Simulation summary

HSE06 predicts that the (001) surface of Ag2In intermetallic [Cmcm, No. 63] (film 4.8 angstroms in thickness) (remark: doubtful: it includes the strain energy of another functional's geometry) has a specific surface energy of 0.6 J m-2.
HSE06 gives N substituting for O (next to 2 Ti) in Ba3Ti2PbO9 [P-3m1] (1 in 18) a net magnetic moment of the simulation cell (spin only) of 1 Bohr magnetons and a largest on-site spin moment of 0.784 Bohr magnetons.
HSE06 predicts that In2AlAs3 [P-3m1] (remark: doubtful: it includes the strain energy of another functional's geometry) has a formation enthalpy of -0.1 eV/atom.
r²SCAN+SOC gives Li substituting for Pd in Sr2Pd [I4/mmm] (1 in 9) a DOS near EF (about ±0.4 eV) of 0.669 states/eV per atom.
PET-OMat-S (machine-learned potential) predicts that the (11-20) surface of W4Mo3 [R3m] (4.4 Å film) has a specific surface energy of 2.9 J m-2.
optB86b-vdW predicts that ordered Sc0.2In0.4Al0.2Ga0.2N [Cm, No. 8] has a me* of 0.23 m0.
MACE-MPA-0 (machine-learned potential) predicts that the (001) surface of titanium oxide (Ti5O2) [C2/c, No. 15] (film 10.7 angstroms in thickness) has a specific surface energy of 1.9 J m-2.
HSE12s gives bismuth selenide (Bi3Se4) [R-3m, No. 166] a DOS near EF (about ±0.4 eV) of 0.323 states/eV per atom.
r2SCAN predicts that Pt6Ni2Al intermetallic [C2/m, No. 12] has a volume per atom of 14 Å3/atom.
WC predicts that the As_Se defect in ordered Mg0.5Zn0.5Se0.5Te0.5 [R3m, No. 160] (site fraction 1/7) (remark: doubtful: it includes the strain energy of another functional's geometry) has a substitution energy of 2.6 eV.
PET-OMat-S+D3(BJ) (machine-learned potential) predicts that the Al_Te defect in Cu3TeS3F [R3m, No. 160] (site fraction 1/4) has a substitution energy of -3.2 eV.
PET-MAD-S 1.6 (machine-learned potential) predicts that CaMg8Rh4 [I4/mmm] has a C44 of 25.04 GPa and a Poisson's ratio (Voigt–Reuss–Hill average) of 0.289.